First-principles data

* amorphous oxide with a metal composition of In:Ga:Zn = 1:4:1, O atom (of a hydroxyl; neighbours Ga at 1.97 Å (which has 4 O), Ga at 1.97 Å (5 O); H at 0.983 Å; 0.98 Å from the defect) at interstitial H (charge +1; as a hydroxyl; nearest metals Ga at 2.4 Å, Ga at 2.4 Å, Ga at 2.7 Å, In at 3.1 Å and Ga at 3.1 Å): DFT (r2SCAN) (remark: not checked against measurements; a learned potential made the glass; without the cell's charged background, about 0.2 eV higher per unit of positive charge; with the core hole its sign may differ) O 1s XPS binding energy shift (initial-state approximation) referenced to the mean of all O sites in the defect-free film 0.93 eV, defect-induced initial-state shift in the O 1s binding energy of the same atom 1.47 eV
* theta-aluminum(III) oxide, hafnium replacing aluminum (Hf$_\text{Al}$), on the Al site with 6 O neighbours at a mean 1.93 Å, net spin 1 μB at charge 0 and 0 μB at charge -1: DFT (r2SCAN) (remark: such values missed their lab check) Franck–Condon shift d$_{FC}$ in charge state 0, from the geometry of charge state -1 1.66 eV, Huang-Rhys parameter for charge state 0, from the relaxed geometry of charge state -1 38, effective mode energy in charge state 0, one-dimensional 0/-1 configuration coordinate 37 meV, Franck–Condon shift d$_{FC}$ in charge state -1, from the geometry of charge state 0 1.42 eV, Huang-Rhys parameter for charge state -1, from the relaxed geometry of charge state 0 26, effective mode energy in charge state -1, one-dimensional 0/-1 configuration coordinate 47 meV
* an N dangling bond (backed by three Ga) with added F near the interface of SiO2 on the polar faces of GaN, 1.1 Å into the GaN from interface 2, the N face, (000-1), of GaN against SiO2: hybrid DFT (HSE06) (remark: one site in one model; shallow levels aren't counted; a lower structure may be missing; the passivant doesn't stay bonded at the defect; the defect moves or rebonds away from this site) thermodynamically stable charge state for E$_{F}$ at the GaN valence band maximum 0.00 e, most stable defect charge when the Fermi energy is at the bottom of the GaN conduction band -2 e
* bare NiSi(010), in the setting Pnma, whose b is the shortest axis, C atom (in C3H9Si; bonded to 3 H and Si; one of 3 alike) of reacted SiMe3(NHSiMe3) (split into C3H9Si (on Si) and C3H10NSi (on Si)), coverage 0.44 per nm²: RPBE ΔSCF on r2SCAN+rVV10 geometries (remark: its lab check passed, but had no case like this; the thin slab distorts; the surface is metastable, as it has a lower form; other products may be lower) C 1s core-level binding energy (CLBE, Fermi-level reference, aligned to one measured peak) 284.00 eV
* amorphous HfO2 with 6.7 OH per nm², band of the antisymmetric Si-C stretch of CH3 bonded to Si (mixed with the rock of CH3 bonded to Si; 2 modes per cell) at the reacting site after the step O-H* + SiMe3(NMe2) → O-SiMe3* + HNMe2, 1.2 nm² cell: DFT (PBEsol) (remark: not checked against measurements; one small patch, and a learned potential made the glass; the product may have lower forms; rough, from few k-points) sum of the two in-plane components of the infrared intensity per cell 1.0 km/mol
* antiparallel bilayer of H-WTe2 on GaS in AbbA BaB stacking, sites lettered from the bottom, anions in capitals, strained to a common lattice: rev-vdW-DF2 with spin-orbit coupling (remark: not checked against measurements) VBM at K relative to the vacuum level above -4.690 eV, wavefunction weight on layer 1 from the bottom at the valence band edge E$_{v}$ 1 %, wavefunction weight on layer 2 from the bottom at the valence band edge E$_{v}$ 99 %, conduction band edge at K with respect to the vacuum level above the slab -3.973 eV, share of the CBM partial charge density in layer 1 from the bottom 2 %, share of the CBM partial charge density in layer 2 from the bottom 98 %
* a single Cr adatom on monolayer WS2: rev-vdW-DF2 (remark: the same calculation in r2SCAN+rVV10 missed its lab check on barriers; a closer site of lower spin may have been missed) minimum activation energy for surface diffusion by hopping 0.197 eV
* monoclinic zirconium(IV) oxide in P2$_{1}$/c, #14, carbon-germanium pair (C$_\text{O}$–Ge$_\text{Zr}$), charge -1, spin 1/2, on the O site with 4 Zr at a mean 2.21 Å, about C1 symmetry, nucleus: Zr with 6 O at 2.05 to 2.30 Å and 1 C at 2.37 Å, 2.37 Å from the atom with the most spin: DD-PBE0 on HSE06 geometries (remark: this charge is never the stable one; the isotropic part is numerically unsure by about 3 MHz; the isotropic part lacks core polarization) ⁹¹Zr isotropic hyperfine coupling constant -62.9 MHz
* WCl$_{4}$F$_{2}$ + HF → WCl$_{3}$F$_{3}$ + HCl (gas-phase protonolysis): ωB97M-V//ωB97X-D3(BJ) (remark: this method missed its lab check on activation energies) enthalpy barrier at 298 K with respect to the free reactants on the singlet potential energy surface 58.4 kJ mol⁻¹
* free-standing rutile (P42/mnm) TiO$_{2}$(110) slab with 6 cation layers, 2×1 cell, bare, doped with 2 Y for Ti and 1 O vacancy per 38 Å² cell, dopants in the second cation layer: r2SCAN+rVV10 (remark: this method missed its lab check) yttrium segregation energy with respect to the slab center (negative values favor segregation) -0.234 eV per Y
* hexagonal germanium(IV) oxide, fluorine-vacancy pair (F$_\text{O}$–Va$_\text{Ge}$), charge -1: DFT (r2SCAN) Bader charge of one O atom 3.7 Å from the defect center -1.30 e, Bader charge of one O atom 3.8 Å from the defect center -1.25 e, Bader charge of one O atom 4.0 Å from the defect center -1.27 e, Bader charge of one Ge atom 4.3 Å from the defect center 2.50 e, Bader charge of one O atom 4.5 Å from the defect center -1.23 e, Bader charge of one O atom 4.6 Å from the defect center -1.26 e
* reaction Al(CH$_{3}$CH(CH$_{2}$)CH$_{3}$)I2* → AlI$_{2}$* + CH$_{3}$CH(CH$_{2}$)CH$_{3}$* on Al-terminated D023-ZrAl$_{3}$(110): optB88-vdW//rev-vdW-DF2 (remark: the same calculation in rev-vdW-DF2 missed its lab check; no saddle, as the path falls straight to the products; a reactant or product has no intact minimum) maximum energy along the proposed reaction path, relative to the gas-phase reactant -2.06 eV
* amorphous oxide with a metal composition of In:Ga:Zn = 1:1:2, O atom (bonded to 2 Ga and 1 Zn; 3.29 Å from the defect) at an O vacancy (charge +2; the missing O was bonded to 1 In, 1 Ga and 1 Zn; nearest metals In at 2.2 Å, Ga at 2.3 Å, Zn at 2.4 Å, Zn at 3.2 Å and Zn at 3.3 Å): LAK on r2SCAN geometries (remark: such values missed their lab check; a learned potential made the glass) nuclear quadrupole coupling constant C_Q of ¹⁷O 2.85 MHz
* bare Cu(100) slab, In atom (in CH3In; bonded to C, and to 4 Cu of the surface) of reacted InMe3 (split into CH3In (on Cu) and 2 × CH3 (on Cu)), coverage 0.99 per nm²: r2SCAN on r2SCAN+rVV10 geometries (remark: other products may be lower) ground-state QTAIM charge of In 0.73 e, final-state Bader charge of In, including the core-hole charge 0.68 e, increase in the adsorbate's Bader electron population with the core hole (an overestimate of the charge transfer) 1.04
* an α-In2Se3-type monolayer of Ga2S2Se (S-Ga-Se-Ga-S from the bottom), relaxed from a polar start, fourfold metal below and sixfold above: r2SCAN+rVV10 (remark: not checked against measurements) VBM with respect to the top-side vacuum level (at 0.16 of the way from Γ to M) -6.509 eV, Γ-point CB edge position vs. top vacuum level -5.104 eV
* step HCOOH* → HCO* + OH* on the (111) surface of iridium precovered with 1.2 (EtCp) per nm², 1.61 nm² cell: RPBE//rev-vdW-DF2 (remark: the clean surface's cell may differ in width) difference in gas-referenced transition-state energy between the covered and clean surfaces (covered − clean) 0.08 eV
* cubic BN (F-43m) with O/(O+N) = 1.56% (1.3×10²¹ cm⁻³), periodic array of neutral dopants, at the undoped r2SCAN lattice, no spin-orbit coupling: DFT (r2SCAN) (remark: the same calculation in HSE06 missed its lab check) calculated change in E$_{g}$ on adding as many electrons to the undoped host in jellium -0.011 eV, m*$_{opt}$ (undoped host + jellium, same electron concentration) 0.417 m₀, unscreened ω$_{p}$ of the jellium-compensated pristine host at equal electron concentration 2.10 eV
* amorphous oxide with a metal composition of In:Ga:Zn = 2:1:2, Zn atom (bonded to 4 O; 3.58 Å from the defect) at an O vacancy (charge 0; the missing O was bonded to 2 In and 1 Ga; nearest metals In at 1.5 Å, In at 2.0 Å, Ga at 2.1 Å, Ga at 3.2 Å and Zn at 3.4 Å): HSE06 on r2SCAN geometries (remark: such values missed their lab check; a learned potential made the glass) ⁶⁷Zn NMR quadrupolar coupling parameter C_Q -22.2 MHz
* wurtzite aluminium nitride in P6$_{3}$mc, #186, calcium-magnesium pair (Ca$_\text{Al}$–Mg$_\text{Al}$), charge -1, spin 1/2, about Cs symmetry, nucleus: N with 2 Al at 1.86 Å, 1 Mg at 2.08 Å and 1 Ca at 2.19 Å, with the most spin: hybrid DFT (HSE06) ¹⁴N principal hyperfine coupling constant (smallest in magnitude) -14.9 MHz, principal component of A(¹⁴N) with the second-largest magnitude -15.3 MHz, A(¹⁴N) principal value (largest in magnitude) 94.1 MHz, core polarisation term of the ¹⁴N isotropic HFCC -36.1 MHz
* SnSSe (S-Sn-Se from the bottom) on SnSe$_{2}$ bilayer as its top layer slides from the AbC AbC into the AbC BcA stacking, sites lettered from the bottom, anions in capitals, strained to a common lattice: rev-vdW-DF2 (remark: not checked against measurements; sensitive to the choice of valence shells) AbC AbC-stacked interlayer binding energy 18.38 meV/Å^2, sliding barrier out of AbC AbC stacking 39.32 meV per unit cell, ΔE$_{b}$/A for sliding out of AbC AbC stacking 3.150 meV/Å^2, energy barrier for sliding out of AbC BcA stacking 6.13 meV per unit cell, ideal interlayer shear strength for sliding from AbC AbC stacking 575 MPa
* α-cristobalite SiO$_{2}$(101) at a surface fluorine coverage of 4.9 nm⁻², C atom (bonded to 3 H and N; one of 4 alike) of intact adsorbed SiMe2(NMe2)2, coverage 0.61 per nm²: PBEsol ΔSCF on r2SCAN+rVV10 geometries (remark: its lab check passed, but had no case like this) BE(C 1s) relative to E$_{vac}$ of the surface prior to adsorption (single-line experimental calibration) 291.81 eV
* the reaction Me-amd* → CH3CNCH3* + CH3N* on Al-terminated NiAl(100), Me-amd: N,N'-dimethylacetamidinate: harmonic transition-state theory on optB88-vdW//rev-vdW-DF2 (remark: the same calculation in rev-vdW-DF2 missed its lab check on barriers) log10 k$_{f}$(200 °C) in s⁻¹ 11.1, log10 k$_{f}$(300 °C) in s⁻¹ 11.5, log10 k$_{f}$(400 °C) in s⁻¹ 11.8, log10 of the site-normalized backward rate constant in s⁻¹ at unit coverages, 300 °C 7.1
* Al$_{3}$YN$_{4}$ in Cm, #8, boron in an interstitial position (B$_\text{i}$), an ordered alloy: hybrid DFT (HSE06) shortest B–N bond length, q = +2 1.56 angstrom
* substitutional N on an O site near the amorphous SiO$_{2}$/amorphous InGaZnO$_{4}$ interface, 6.5 Å into the amorphous InGaZnO4 from interface 1, at a site bonded to 1 Ga + 1 In + 1 Zn: HISS (remark: one site in one model; includes a wider rearrangement of the stack; not converged with the cell's size; an unsure charge correction; the same calculation in HSE06 missed its lab check) defect effective U parameter centered on charge state +3 -0.58 eV
* (000-1) face of 4H-SiC with one H on each top C atom, after adsorbing 4.1 HF units per nm², removal of one surface atom as SiF3(g), 0.98 nm² cell: r2SCAN+rVV10 (remark: not checked against measurements; a rebuilt layer, which a real surface needn't reach; an upper bound; on the hexagonally stacked one of this polytype's two terraces) energy cost of removal at the easiest site found, with any ligands abstracted from the surface 4.09 eV
* H interstitial in amorphous In-Mg-O (In:Mg = 5:1), mean over samples: DD-PBE0 + transition-state theory with r2SCAN prefactors (remark: a learned potential made the glass; the activation energy is too high, to judge by measurements on In-Ga-Zn oxides) log₁₀ D$_{q}$ (cm² s⁻¹), q = +1, at 100 °C -18.2, log₁₀ D$_{q}$ (cm² s⁻¹), q = +1, at 200 °C -14.7, log₁₀ D$_{q}$ (cm² s⁻¹), q = +1, at 300 °C -12.5, log₁₀ D$_{q}$ (cm² s⁻¹), q = +1, at 400 °C -10.9
* ordered ZnSe$_{0.25}$S$_{0.75}$ in P-43m, #215, iron in an interstitial position (Fe$_\text{i}$), an ordered alloy, with the pure elements as reservoirs: hybrid DFT (HSE06) (remark: a lower state may be missing; a hybrid suits this metal reservoir poorly; not checked against measurements) midgap formation energy 1.80 eV, preferred defect charge q with the electron chemical potential at mid-gap 1 e, formation energy E$_{f}$ of the defect with charge +2 for a Fermi level at the top of the valence band -1.05 eV, formation energy E$_{f}$ of the defect with charge +1 for a Fermi level at the top of the valence band 0.28 eV, formation energy E$_{f}$ of the defect with charge 0 for a Fermi level at the top of the valence band 3.22 eV
* amorphous oxide with a metal composition of In:Ga:Zn = 1:1:4, O atom (bonded to 2 In and 2 Zn; 3.23 Å from the defect) at an O vacancy (charge 0; the missing O was bonded to 2 In and 2 Zn; nearest metals In at 1.5 Å, Zn at 1.8 Å, Zn at 2.2 Å, Ga at 3.0 Å and In at 3.1 Å): DFT (r2SCAN) (remark: such values missed their lab check; a learned potential made the glass) nuclear quadrupole coupling constant C_Q of ¹⁷O -2.11 MHz, quadrupolar asymmetry parameter η$_{Q}$ 0.65
* c-elemental silicon, platinum-tin pair (Pt$_\text{Si}$–Sn$_\text{Si}$), charge +1, spin 1/2, about Cs symmetry, nucleus: Si with 4 Si at 2.35 Å, 3.76 Å from the atom with the most spin, mean of 2 alike: hybrid DFT (HSE06) integrated spin magnetization in the atom's Voronoi volume 0.029 electrons, N$_{s}$↑ − N$_{s}$↓ in the atom's PAW sphere 0.002 electrons, integrated p spin density inside the atomic PAW sphere 0.012 electrons, d-orbital spin population in the atom's PAW sphere 0.001 electrons
* initially bare Cu$_{2}$O(111) surface at HBr coverage of 0.8 nm⁻², 1.24 nm² cell: r2SCAN+rVV10 (remark: a rebuilt layer, which a real surface needn't reach; its electronic state is in doubt) average Bader charge, before surface modification, on surface Cu atoms that receive 1 added Br 0.32 e, average Bader charge on surface Cu atoms with 1 added Br, after surface modification 0.52 e, mean length of the intact back bonds to Cu, O before the modification (surface Cu bonded to 1 Br of the added atoms) 2.370 Å, mean length of the intact back bonds to Cu, O after the modification (surface Cu bonded to 1 Br of the added atoms) 2.648 Å
* Al$_{3}$Ni$_{2}$ in P-3m1, #164, silicon diffusion by exchange with a vacancy, on Al's site, paired with a vacancy of Al: RPBE on r2SCAN geometries (remark: the same calculation in r2SCAN missed its lab check) Q at fixed vacancy concentration 0.90 eV
* gaseous ScCl2(NEtMe), name: dichloro(ethylmethylamido)scandium: binary-encounter-Bethe (BEB) theory on G0W0 levels//ωB97X-D3(BJ) (remark: not checked against measurements) Maxwellian electron-impact ionization rate coefficient at T$_{e}$ = 2 eV 5.2e-16 m³/s, Maxwellian electron-impact ionization rate coefficient at T$_{e}$ = 3 eV 4.4e-15 m³/s, Maxwellian electron-impact ionization rate coefficient at T$_{e}$ = 5 eV 3e-14 m³/s, Maxwellian electron-impact ionization rate coefficient at T$_{e}$ = 10 eV 1.5e-13 m³/s